DFT results

rock salt ZnO with Na on 4.17% of the cation sites and Sc on 4.17% of the cation sites, stress-free, one quasi-random Zn44Na2Sc2O48 cell / r2SCAN+rVV10 / Bader charge of Zn (average) 1.33 e / Bader charge of Sc (average) 2.07 e / Bader charge of Na (average) 0.85 e / Bader charge of O (average) -1.34 e